Computed values

According to PBE0-D3(BJ)//ωB97X-D3(BJ), the reaction of SiCl3NH2 with NH3 to form SiCl2(NH2)2 and HCl in the gas phase has a reaction enthalpy at 298 K of 16.7 kJ/mol. According to PBE0-D3(BJ)//ωB97X-D3(BJ), the reaction of WHCl5 with H2 to form WH2Cl4 and HCl in the gas phase (remark: the same calculation in ωB97M-V missed its lab check on transition metals' reaction enthalpies) has a reaction enthalpy at 298 K of 22.8 kJ/mol. According to PW6B95-D3(BJ)//ωB97X-D3(BJ), the vapor-phase conversion of Si(OCH3)4 to Si(N(CH3)2)(OCH3)3 by ligand exchange with SiH3N(CH3)2 (byproduct SiH3OCH3) (remark: not checked against measurements) has a reaction enthalpy at 298 K of 5.1 kJ/mol. At the ωB97M-V//ωB97X-D3(BJ) level, the gas-phase formation of CuCl and BCl2I from CuI and BCl3 via ligand exchange (remark: not checked against measurements) shows a reaction enthalpy at 298 K of 71.4 kJ/mol, a Gibbs energy of reaction at 100 °C and 1 bar of 67.3 kJ/mol, a Gibbs energy of reaction at 200 °C and 1 bar of 66.2 kJ/mol, a Gibbs energy of reaction at 300 °C and 1 bar of 65.1 kJ/mol and a Gibbs energy of reaction at 400 °C and 1 bar of 64.0 kJ/mol. At the CCSD(T)//ωB97X-D3(BJ) level, the gas-phase conversion of AlCl3 to Al(SiCl3)Cl2 via silylation by Si2Cl6 with release of SiCl4 (remark: not checked against measurements) shows a reaction enthalpy at 298 K of 56.8 kJ/mol. At the ωB97M-V//ωB97X-D3(BJ) level, the gas-phase ligand exchange Rh(hfac)(CO)2 + AlCl3 → RhCl(CO)2 + Al(hfac)Cl2 (hfac: hexafluoroacetylacetonate) (remark: not checked against measurements) shows a reaction enthalpy at 298 K of -22.6 kJ/mol, a Gibbs energy of reaction at 100 °C and 1 bar of -30.3 kJ/mol, a Gibbs energy of reaction at 200 °C and 1 bar of -32.1 kJ/mol, a Gibbs energy of reaction at 300 °C and 1 bar of -33.9 kJ/mol and a Gibbs energy of reaction at 400 °C and 1 bar of -35.6 kJ/mol. According to ωB97M-V//ωB97X-D3(BJ), the formation of SiCl(CH2)(CH3)2 and HF from SiCl(CH3)3 and a free F atom via gas-phase abstraction has a reaction enthalpy at 298 K of -134.3 kJ/mol, a Gibbs energy of reaction at 100 °C and 1 bar of -146.5 kJ/mol, a Gibbs energy of reaction at 200 °C and 1 bar of -149.7 kJ/mol, a Gibbs energy of reaction at 300 °C and 1 bar of -153.0 kJ/mol and a Gibbs energy of reaction at 400 °C and 1 bar of -156.2 kJ/mol. At the PBE0-D3(BJ)//ωB97X-D3(BJ) level, the reaction of WCl5F with HF to form WCl4F2 and HCl in the gas phase (remark: the same calculation in ωB97M-V missed its lab check on transition metals' reaction enthalpies) shows a reaction enthalpy at 298 K of -26.4 kJ/mol. At the PBE0-D3(BJ)//ωB97X-D3(BJ) level, the reaction of RhHF5 with H2 to form RhH2F4 and HF in the gas phase (remark: the same calculation in ωB97M-V missed its lab check on transition metals' reaction enthalpies; a species has a lower, rearranged form; a species is a high-lying quartet, not what would really form) shows a reaction enthalpy at 298 K of -78.0 kJ/mol. At the r²SCAN-D4//ωB97X-D3(BJ) level, the gas-phase abstraction by atomic Cl from Co(tmeda)Cl2, giving Co(CH3N(CH3)CH2CHN(CH3)CH3)Cl2 and HCl (tmeda: tetramethylethylenediamine) (remark: the same calculation in ωB97M-V missed its lab check on transition metals' reaction enthalpies; spin-contaminated) shows a reaction enthalpy at 298 K of -76.5 kJ/mol. At the PBE0-D3(BJ)//ωB97X-D3(BJ) level, the gas-phase EtCp protonolysis (EtCp)Rh(CO)2 + PH3 → Rh(PH2)(CO)2 + EtCpH (EtCpH: 1-ethylcyclopentadiene) (remark: the same calculation in ωB97M-V missed its lab check on transition metals' reaction enthalpies) shows a reaction enthalpy at 298 K of 133.1 kJ/mol. At the ωB97M-V//ωB97X-D3(BJ) level, the gas-phase reaction Hf(MeCp)2(CH3)2 + SiH3OSiOSiH3 → Hf(Si(CH3)(OSiH3)2)(MeCp)2(CH3) (second reactant: a molecular model of a twofold Si, which is a silylene; surface modeled: silica) (remark: not checked against measurements) shows a reaction enthalpy at 298 K of -160.8 kJ/mol, a Gibbs energy of reaction at 100 °C and 1 bar of -89.1 kJ/mol, a Gibbs energy of reaction at 200 °C and 1 bar of -68.7 kJ/mol, a Gibbs energy of reaction at 300 °C and 1 bar of -48.2 kJ/mol and a Gibbs energy of reaction at 400 °C and 1 bar of -27.6 kJ/mol. According to PBE0-D3(BJ)//ωB97X-D3(BJ), the gas-phase ligand exchange MoO2Cl2 + SiF4 → MoO2ClF + SiClF3 (remark: not checked against measurements) has a reaction enthalpy at 298 K of 55.5 kJ/mol. According to CCSD(T)//ωB97X-D3(BJ), the gas-phase protolysis SiH2I2 + PH3 → PH2SiH2I + HI has a reaction enthalpy at 298 K of 54.7 kJ/mol. According to PBE0-D3(BJ)//ωB97X-D3(BJ), the gas-phase reaction Mo(cyclo[CH2CHCHCHCHCHCH])(CO)2 + Si(OH)(CH3)(OSiH3)2 → MoH(cyclo[CH2CHCHCHCHCHCH])(OSi(CH3)(OSiH3)2)(CO)2 (second reactant: a molecular model of a silanol beside a methyl; surface modeled: a low-k organosilicate) (remark: not checked against measurements; the path may end in a higher isomer of the product) has a reaction enthalpy at 298 K of -67.1 kJ/mol. According to CCSD(T)//ωB97X-D3(BJ), the gas-phase protolysis W(OH)3F3 + H2O → W(OH)4F2 + HF (remark: the same calculation in ωB97M-V missed its lab check on transition metals' reaction enthalpies) has a reaction enthalpy at 298 K of 27.5 kJ/mol. At the PW6B95-D3(BJ)//ωB97X-D3(BJ) level, the gas-phase protolysis Ta(CH3)3Cl2 + CH3CH2OH → Ta(CH3CH2O)(CH3)3Cl + HCl (remark: the same calculation in ωB97M-V missed its lab check on transition metals' reaction enthalpies) shows a reaction enthalpy at 298 K of -15.4 kJ/mol. At the r²SCAN-D4//ωB97X-D3(BJ) level, the reaction of WO2Cl2 with HBr to form WO2BrCl and HCl in the gas phase (remark: the same calculation in ωB97M-V missed its lab check on transition metals' reaction enthalpies) shows a reaction enthalpy at 298 K of -1.2 kJ/mol. At the PBE0-D3(BJ)//ωB97X-D3(BJ) level, the gas-phase insertion IrCl(CO)3 + SiF2 → Ir(SiClF2)(CO)3 (remark: the same calculation in ωB97M-V missed its lab check on transition metals' reaction enthalpies) shows a reaction enthalpy at 298 K of -226.2 kJ/mol. At the CCSD(T)//ωB97X-D3(BJ) level, MoO2F2(g) + CH3CH(CH3)OH(g) → MoO2(CH3CH(CH3)O)F(g) + HF(g) (remark: the same calculation in ωB97M-V missed its lab check on transition metals' reaction enthalpies) shows a reaction enthalpy at 298 K of -11.1 kJ/mol. According to r²SCAN-D4//PBE0-D3(BJ), the gas-phase reaction HfI3 → HfI2 + I (remark: not checked against measurements) has a reaction enthalpy at 298 K of 367.5 kJ/mol. According to CCSD(T)//ωB97X-D3(BJ), the protolytic cleavage of a ligand from NbF5 by CH3C(O)OH yielding Nb(CH3C(O)O)F4 and HF in the gas phase (remark: the same calculation in ωB97M-V missed its lab check on transition metals' reaction enthalpies) has a reaction enthalpy at 298 K of -18.7 kJ/mol. At the r²SCAN-D4//ωB97X-D3(BJ) level, the reaction of WCl6 with H2O2 to form W(OOH)Cl5 and HCl in the gas phase (remark: the same calculation in ωB97M-V missed its lab check on transition metals' reaction enthalpies) shows a reaction enthalpy at 298 K of -36.1 kJ/mol. At the PBE0-D3(BJ)//ωB97X-D3(BJ) level, the gas-phase abstraction by NH2 from Co(acetylacetonate)2, giving Co(CH3C(O)CHC(CH2)O)(acetylacetonate) + NH3 (acac: acetylacetonate) (remark: the same calculation in ωB97M-V missed its lab check on transition metals' reaction enthalpies) shows a reaction enthalpy at 298 K of -57.4 kJ/mol.